DFT results

Within PBEsol ΔSCF on HSE06 geometries, an O atom (bonded to 3 Al at 1.79 to 1.94 Å; 4.3 Å from the defect's centre; 4.4 Å into the amorphous Al2O3 from the other interface) at an O vacancy (charge +2; 3.3 Å into the amorphous Al2O3 from the interface) in a stack of amorphous In3GaZn2O8 capped with amorphous Al2O3 (remark: atoms' shifts narrowly missed their lab check; one small model of the interface; includes a wider rearrangement of the stack) is found to have a core-level shift (CLS) of O 1s from its mean binding energy inside the pristine (defect-free) amorphous Al2O3 of 0.91 eV, a ΔE_init(O 1s) relative to the mean binding energy inside defect-free a-Al2O3 of 1.12 eV and an O 1s final-state shift, referenced to the mean peak position in the interior of the pristine amorphous Al2O3 of -0.21 eV.
An O atom (neighbours Ga at 1.75 Å (which has 3 O), Zn at 1.89 Å (4 O), Zn at 1.91 Å (4 O); 3.47 Å from the defect) at an O vacancy (charge +2; the missing O was bonded to 2 Ga and 1 Zn; nearest metals Zn at 2.0 Å, Ga at 2.2 Å, Ga at 2.9 Å, Zn at 3.3 Å and Ga at 3.5 Å) in gallium zinc oxide (amorphous, 1 Ga per 1 Zn) was studied in LAK ΔSCF on r²SCAN geometries (remark: not checked against measurements; a learned potential made the glass; without the cell's charged background, about 0.2 eV higher per unit of positive charge), where its O 1s core-level binding energy shift relative to the O average in the defect-free film equals 0.90 eV.
Within r²SCAN ΔSCF, the O atom (of those within 4 Å) whose 1s level changes most at an O vacancy (charge +2) in indium gallium oxide (amorphous, 3 In per 1 Ga) (remark: not checked against measurements; a learned potential made the glass; without the cell's charged background, about 0.2 eV higher per unit of positive charge; some sites aren't minima in HSE06; some sites include a lasting rearrangement of the glass) is found to have a chemical shift of the O 1s binding energy with respect to its average in the defect-free film, averaged over the 6 O atoms bound to 3 In and 1 Ga of 0.44 eV and an average O 1s chemical shift for oxygen bonded to 4 In (8 sites, relative to the mean oxygen binding energy in the defect-free film) of 0.41 eV.
Within HSE06 ΔSCF, an O atom (bonded to 1 C at 1.49 Å and 2 Al at 1.75 to 2.17 Å; 2.1 Å from the defect's centre; 0.6 Å into the amorphous Al2O3 from the interface at the C face (000-1) of 4H-SiC) at an O vacancy (charge +2; 1.8 Å into the amorphous Al2O3 from the interface at the C face (000-1) of 4H-SiC) in a stack of Al2O3 on 4H-SiC(0001) (remark: atoms' shifts narrowly missed their lab check; one small model of the interface; includes a wider rearrangement of the stack; atoms move off their sites) is found to have a core-level shift (CLS) of O 1s from its mean binding energy inside the pristine (defect-free) amorphous Al2O3 of 0.93 eV.
Within HSE06 ΔSCF on r²SCAN geometries, an O atom (neighbours Ga at 1.88 Å (which has 4 O), In at 2.07 Å (4 O), Zn at 2.09 Å (4 O), Ga at 2.11 Å (5 O); 2.47 Å from the defect) at an O vacancy (charge +2; the missing O was bonded to 2 In, 1 Ga and 1 Zn; nearest metals Ga at 2.1 Å, In at 2.3 Å, Zn at 2.6 Å, In at 3.1 Å and Zn at 3.3 Å) in amorphous oxide with a metal composition of In:Ga:Zn = 1:2:1 (remark: not checked against measurements; a learned potential made the glass; without the cell's charged background, about 0.2 eV higher per unit of positive charge) is found to have an O 1s core-level binding energy shift relative to the O average in the defect-free film of 0.88 eV.
An O atom (bonded to 1 Al at 1.74 Å and 1 Zr at 1.89 Å with an angle of 127°; bonded to the added Al; 0.5 Å into the orthorhombic Hf0.5Zr0.5O2 from the interface) at an O vacancy with 2 Al in place of Hf and Zr beside it (charge 0; 1.1 Å into the orthorhombic Hf0.5Zr0.5O2 from the interface) in a stack of orthorhombic Hf0.5Zr0.5O2(100) film on an amorphous SiO2 substrate was studied in HSE06 ΔSCF (remark: atoms' shifts narrowly missed their lab check; one small model of the interface; the alloy is an ordered stand-in), where its ΔBE O 1s vs. the mean reference line in pristine orthorhombic Hf0.5Zr0.5O2 equals -0.87 eV.
Within PBEsol ΔSCF on r²SCAN+rVV10 geometries, an O atom (in C6H17HfN2O; bonded to H and Hf, and to La of the surface; accepting an H bond from O) of the adsorbed product of the step O-Hf(NEtMe)3* + H2O → O-Hf(NEtMe)2(OH)* + HNEtMe (earlier: Hf(NEtMe)4 binds at O-H and loses NEtMe as HNEtMe) on hydroxylated hexagonal La2O3(0001) (10.0 OH/nm²) (0.83 nm⁻² coverage) (remark: its lab check passed, but had no case like this; one of several forms of this termination; the surface is metastable, as it has a lower form; the substrate's O line converged slowly; the product may have lower forms; a little less sure, as it converged slowly) is found to have an O 1s chemical shift referenced to the substrate's own O 1s line of 2.54 eV.
Within r²SCAN ΔSCF, an O atom (neighbours Ga at 1.91 Å (which has 4 O), In at 2.20 Å (5 O), In at 2.30 Å (6 O), In at 2.50 Å (6 O); 2.46 Å from the defect) at an O vacancy holding one H (charge +1; as H on metal; the missing O was bonded to 2 In and 1 Ga; nearest metals In at 2.0 Å, Ga at 2.0 Å, In at 2.1 Å, Ga at 3.2 Å and Zn at 3.6 Å) in amorphous oxide with a metal composition of In:Ga:Zn = 2:1:2 (remark: not checked against measurements; a learned potential made the glass; includes a lasting rearrangement of the glass; without the cell's charged background, about 0.2 eV higher per unit of positive charge) is found to have an O 1s core-level binding energy shift relative to the O average in the defect-free film of -0.07 eV.
An O atom (bonded to 2 Si at 1.67 to 1.68 Å and 1 Hf at 2.38 Å; 2.6 Å from the defect's centre; 1.5 Å into the amorphous SiO2 from the interface) at interstitial H (charge -1; 1.8 Å into the amorphous SiO2 from the interface) in a stack of amorphous HfO2 on amorphous SiO2 was studied in r²SCAN ΔSCF on HSE06 geometries (remark: atoms' shifts narrowly missed their lab check; one small model of the interface), where its O 1s chemical shift relative to the same atom in the absence of the defect equals -0.59 eV.
Within LAK ΔSCF on r²SCAN geometries, the O atom (of those within 4 Å) whose 1s level changes most at an O vacancy (charge 0) in amorphous InGaZnO4 of low density (5.24 g/cm³) (remark: not checked against measurements; a learned potential made the glass; some sites aren't minima in HSE06; some sites include a lasting rearrangement of the glass) is found to have an O 1s XPS binding-energy shift from the element's average in the defect-free film (mean over the 8 sites with a bonding environment of 1 In, 1 Ga and 1 Zn) of -0.37 eV.
An O atom (in Cl2OS; bonded to S, and to Si of the surface) of reacted SOCl2 (turned into CH3Cl2OS (with CH3 from the slab, on Si)) on (101) face of alpha-cristobalite SiO2 with 2.4 O-bound trimethylsilyl groups and 2.4 OH groups per square nanometre (0.61 nm⁻² coverage) was studied in r²SCAN ΔSCF on r²SCAN+rVV10 geometries (remark: not checked against measurements; one of several forms of this termination; other products may be lower), where its O 1s core-electron binding energy shift (ΔCEBE) relative to O bound to S in an isolated SOCl2 molecule equals -2.54 eV, its O 1s CLS in the initial-state approximation, relative to O bonded to S in isolated SOCl2 molecules equals -1.37 eV and its final-state component ΔE_final of the O 1s shift from O bonded to S in SOCl2 gas equals -1.17 eV.
An O atom (neighbours Ga at 1.85 Å (which has 4 O), Ga at 1.87 Å (5 O), Zn at 1.98 Å (4 O); 3.85 Å from the defect) at interstitial H (charge -1; as H on metal; nearest metals Ga at 1.6 Å, Ga at 2.0 Å, Ga at 2.5 Å, Ga at 3.1 Å and Zn at 3.4 Å) in gallium zinc oxide (amorphous, 2 Ga per 1 Zn) was studied in LAK ΔSCF on r²SCAN geometries (remark: not checked against measurements; a learned potential made the glass; usually not the lowest form at this charge; without the cell's charged background, about 0.2 eV higher per unit of positive charge), where its O 1s core-level binding energy shift relative to the O average in the defect-free film equals -0.36 eV.
Within r²SCAN ΔSCF, an O atom (neighbours Ga at 1.93 Å (which has 4 O), In at 2.04 Å (4 O), In at 2.20 Å (5 O), In at 2.50 Å (5 O); 2.03 Å from the defect) at an O vacancy (charge +2; the missing O was bonded to 1 In, 1 Ga and 1 Zn; nearest metals Ga at 2.1 Å, Zn at 2.1 Å, In at 2.2 Å, Ga at 3.1 Å and Ga at 3.3 Å) in amorphous oxide with a metal composition of In:Ga:Zn = 3:2:1 (remark: not checked against measurements; a learned potential made the glass; without the cell's charged background, about 0.2 eV higher per unit of positive charge) is found to have an O 1s core-level binding energy shift relative to the O average in the defect-free film of 1.03 eV.
Sn on Hf's site next to Ta on Hf's site in monoclinic HfO2 (P21/c) (charge +1, atom: O with 1 Sn at 2.07 Å, 1 Ta at 2.07 Å and 1 Hf at 2.10 Å, 2.1 Å from the defect) was studied in HSE06 ΔSCF on r²SCAN geometries (remark: such values missed their lab check), where its O 1s binding energy shift with respect to the corresponding site in the pristine bulk equals 0.55 eV and its O 1s core-level binding energy shift relative to the average over O sites in the perfect crystal equals 0.29 eV.
An O atom (of a hydroxyl; neighbours Ga at 2.01 Å (which has 5 O), In at 2.20 Å (6 O); H at 0.973 Å; 0.97 Å from the defect) at interstitial H (charge -1; as a hydroxyl; nearest metals Ga at 2.4 Å, Ga at 2.6 Å, In at 2.7 Å, Ga at 2.9 Å and In at 2.9 Å) in amorphous In-Ga oxide (In:Ga = 1:2) was studied in r²SCAN ΔSCF (remark: a learned potential made the glass; metals trap two of the electrons, and in HSE06 such forms are almost never as stable as charge +1; includes a lasting rearrangement of the glass; without the cell's charged background, about 0.2 eV higher per unit of positive charge), where its O 1s core-level binding energy shift relative to the O average in the defect-free film equals 1.05 eV.
An O atom (bonded to 4 Hf at 2.11 to 2.32 Å; 2.5 Å from the defect's centre; 3.5 Å into the amorphous HfO2 from the electrode's outer plane) at H on O's site (1.3 Å outside the electrode's outer plane) in a stack of amorphous HfO2 sandwiched between W(110) electrodes with 6.2 additional O atoms/nm² was studied in r²SCAN ΔSCF (remark: atoms' shifts narrowly missed their lab check; one small model of the interface; the stack has a lower, rebuilt form; the shift's zero is unsure by a few tenths of an eV), where its O 1s binding energy shift with respect to the average in defect-free amorphous HfO2 at 3–5.5 Å from the metal equals 0.05 eV.
An O atom (bonded to C; O-C 1.14 Å) of intact adsorbed Mo(CO)6 on bare C54-phase TiSi2(001) (0.64 nm⁻² coverage) was studied in r²SCAN ΔSCF on r²SCAN+rVV10 geometries (remark: not checked against measurements; the thin slab distorts; the surface is metastable, as it has a lower form; at best metastable, as a reacted form is lower), where its O 1s XPS chemical shift (work function of the adsorbate-free surface added) from O bound to C in gas-phase molybdenum hexacarbonyl equals -3.14 eV, its initial-state part of the O 1s shift (relative to O bonded to C in gaseous hexacarbonylmolybdenum, after adding the adsorbate-free surface's work function) equals -0.72 eV and its final-state (screening) part of the O 1s shift (relative to O bonded to C in gaseous hexacarbonylmolybdenum, after adding the adsorbate-free surface's work function) equals -2.42 eV.
Within r²SCAN ΔSCF, an O atom (neighbours Zn at 1.91 Å (which has 4 O), Zn at 1.92 Å (4 O), In at 2.09 Å (6 O)) in indium zinc oxide (amorphous, 1 In per 3 Zn) (non-defective cell, melt-quench realization 6) (remark: not checked against measurements; a learned potential made the glass) is found to have an O 1s core-level binding energy shift relative to the O average in the defect-free film of -0.24 eV.
An O atom (bonded to 2 Si at 1.62 to 1.69 Å with an angle of 141°; 3.4 Å from the defect's centre; 1.0 Å into the amorphous SiO2 from the Si0.5Ge0.5/SiO2 interface at the channel's upper face) at a Si dangling bond (backed by two Si and one Ge) (charge -1; 0.2 Å into the Si0.5Ge0.5 from the Si0.5Ge0.5/SiO2 interface at the channel's upper face) in a stack of HfO2/SiO2 on strained Si0.5Ge0.5(001) with the in-plane lattice constant of Si was studied in PBEsol ΔSCF on HSE06 geometries (remark: atoms' shifts narrowly missed their lab check; one small model of the interface; the alloy is an ordered stand-in), where its O 1s chemical shift relative to the same atom in the absence of the defect equals -0.41 eV, its O 1s chemical shift due to initial-state effects, relative to the same atom in the defect-free system equals -0.43 eV and its final-state term of ΔEB(O 1s) relative to the same atom in the defect-free model equals 0.02 eV.
Within HSE06 ΔSCF, an O atom (bonded to 2 Ga at 1.81 to 1.89 Å and 1 Zn at 1.92 Å; 3.8 Å from the defect's centre; 5.7 Å into the amorphous InGa3Zn2O8 from the other interface) at an O vacancy with added 2 H (charge +2; 5.9 Å into the amorphous InGa3Zn2O8 from the interface) in a stack of amorphous InGa3Zn2O8 capped with amorphous HfO2 (remark: atoms' shifts narrowly missed their lab check; one small model of the interface; includes a wider rearrangement of the stack; atoms move off their sites; the passivant doesn't stay bonded at the defect) is found to have a core-level shift (CLS) of O 1s from its mean binding energy inside the pristine (defect-free) amorphous InGa3Zn2O8 of -0.49 eV.
Within HSE06 ΔSCF, an O atom (bonded to 2 Si at 1.61 to 1.65 Å with an angle of 152°; 3.4 Å from the defect's centre; 0.4 Å into the amorphous SiO2 from the interface) at interstitial O (charge 0; 0.7 Å into the Si from the interface) in a stack of SiO2 on Si(110) (remark: atoms' shifts narrowly missed their lab check; one small model of the interface) is found to have a core-level shift (CLS) of O 1s from its mean binding energy inside the pristine (defect-free) amorphous SiO2 of -0.92 eV.
Within HSE06 ΔSCF on r²SCAN geometries, an O atom (neighbours Ga at 1.83 Å (which has 4 O), Ga at 1.93 Å (5 O), Ga at 1.94 Å (5 O)) in gallium zinc oxide (amorphous, 5 Ga per 1 Zn) (non-defective cell, melt-quench realization 8) (remark: not checked against measurements; a learned potential made the glass) is found to have an O 1s core-level binding energy shift relative to the O average in the defect-free film of -0.32 eV.
An O atom (neighbours Ga at 1.82 Å (which has 4 O), Ga at 1.93 Å (5 O), In at 2.09 Å (6 O); 2.7 Å from the defect) at an O vacancy holding one H (charge -1; as H on metal; the missing O was bonded to 1 In and 2 Ga; nearest metals Ga at 1.7 Å, Ga at 1.9 Å, In at 1.9 Å, In at 3.2 Å and In at 3.3 Å) in amorphous In-Ga oxide (In:Ga = 2:1) was studied in r²SCAN ΔSCF (remark: not checked against measurements; a learned potential made the glass; it may ionize in a larger cell; metals trap two of the electrons, and in HSE06 such forms are almost never as stable as charge +1; without the cell's charged background, about 0.2 eV higher per unit of positive charge), where its O 1s core-level binding energy shift relative to the O average in the defect-free film equals -0.01 eV.
An O atom (of a hydroxyl; neighbours Zn at 1.92 Å (which has 4 O), Zn at 2.02 Å (4 O), In at 2.34 Å (6 O); H at 1.031 Å; 1.03 Å from the defect) at interstitial H (charge +1; as a hydroxyl; nearest metals Zn at 2.3 Å, Zn at 2.4 Å, Zn at 2.5 Å, In at 2.6 Å and Zn at 2.7 Å) in indium zinc oxide (amorphous, 1 In per 2 Zn) was studied in LAK ΔSCF on r²SCAN geometries (remark: a learned potential made the glass; includes a lasting rearrangement of the glass; without the cell's charged background, about 0.2 eV higher per unit of positive charge), where its O 1s core-level binding energy shift relative to the O average in the defect-free film equals 1.51 eV.